HSE gives cubic Cl2Mg (Im-3m, no. 229) a theoretical band gap of 3.60 eV. As measured, Cl2Mg (R-3m) has a band gap of 9.2 eV.

r2SCAN+rVV10 gives the (001) surface of monoclinic Br2HfSe2 (C2/m, no. 12) a surface energy of 0.13 J/m2.

r²SCAN predicts that the (100) surface of Ti6Pd7Al16 (Fm-3m) has a surface energy of 1.77 J/m2.

r2SCAN+rVV10 gives the (11-26) surface of rhombohedral Ga2I6Pb (R3, no. 146) a surface energy of 0.21 J/m2.

r²SCAN gives the (010) surface of CaB5O7F3 (Cmc21) an ionization energy of 8.88 eV.

r²SCAN predicts that Nd5Ge3O (P63/mcm) has an energy of formation of -1.41 eV/atom.

DD-r2SCANH with spin-orbit coupling gives triclinic Cu4Mo5O17 (P-1, no. 2) a theoretical band gap of 1.52 eV.

r²SCAN predicts that the (10-1) surface of monoclinic InPt (C2/m, no. 12) has a work function of 4.56 eV.

r²SCAN gives the Ag_i defect in orthorhombic MgN2Sn (remark: may include the filling of a band) a binding energy of one added Ag atom of -4.55 eV.

r²SCAN gives MgRh2S4 (Fd-3m) an energy of the cheapest swap of two unlike atoms of 1.62 eV.

r2SCAN+rVV10 predicts that the (01-12) surface of rhombohedral CNNaO (R3m, no. 160) has a surface energy of 0.28 J/m2.

band alignment in G0W0 (on r2SCAN's bands) gives the (010) surface of alumotantite (AlO4Ta) (remark: about 1.0 eV more on a face of like energy) an ionisation energy by G0W0 of 8.31 eV and an electron affinity by G0W0 at the most stable face of 2.77 eV.